Calculated properties

1. α-cristobalite SiO2(101) with a surface NH2 density of 4.9 nm⁻², band of the Si-N stretch of NH2 bonded to Hf and Si (mixed with the motion of the slab's own bonds; 2 modes per cell) at the reacting site after the step N-H* + HfCl4 → N-HfCl3* + HCl, 1.6 nm² cell: HSE06-D3(BJ) (remark: one of several forms of this termination; the product may have lower forms) bond length averaged over the stretching bonds 1.740 Å
2. clean (2 × 1) Si(001) surface, band of the symmetric Ge-Si stretch of SiH2 bonded to two Ge (one mode per cell) at the reacting site after the step SiH2(g) → SiH2* (at the two atoms of one dimer (bare Ge and bare Ge)), 2.4 nm² cell: PBEsol (remark: the product may have lower forms) bond length averaged over the stretching bonds 2.353 Å